[GGA-PBEsol] Cs₂H₄AsPO₈ (space group Pm, no. 6): E_form = -1.7 eV per atom
[optB88-vdW] Ni3P2Cl2 (space group C2/m), (010) surface, 4.7 Å film (remark: doubtful: it includes the strain energy of another functional's geometry): E_surf = 0.8 J/m²
[DFT-LDA] TaWS₄ (space group Pm, no. 6), free-standing 2D crystal, 1-layer slab: D(E) averaged from about 0.2 eV below to about 0.2 eV above EF = 0.432 states/eV per atom
[GGA-PBEsol] LaPd₂Ga₃ (space group P6/mmm, no. 191), neutral Ga self-interstitial, 36-atom host supercell: D(E) averaged from about 0.4 eV below to about 0.4 eV above EF = 0.377 states/eV per atom